Calculated properties

Q: What does rev-vdW-DF2 give for Ni(PF3)2 adsorbed on Si-terminated NiSi2(111)?
A: The shortest Ni–Si bond length between adsorbate and surface is 2.45 Å, the shortest bond between an Ni atom of the adsorbate and an Ni atom of the surface is 2.45 Å, the longest Ni–P bond in the adsorbed species is 2.09 Å and the internal F-P bond length of the adsorbate is 1.58 Å.

Task: estimate the rev-vdW-DF2 result for Ni(cyclo[CCHCHCHCH])(CH2CHCH2) adsorbed on Ni-terminated δ-Ni2Si(100) (axes b < a < c).
Answer: shortest Ni–Si bond length between adsorbate and surface 2.34 Å, shortest bond between an Ni atom of the adsorbate and an Ni atom of the surface 2.62 Å, shortest C–Ni bond length between adsorbate and surface 2.04 Å, longest carbon-carbon bond length in the adsorbate 1.48 Å and longest Ni–C bond in the adsorbed species 2.02 Å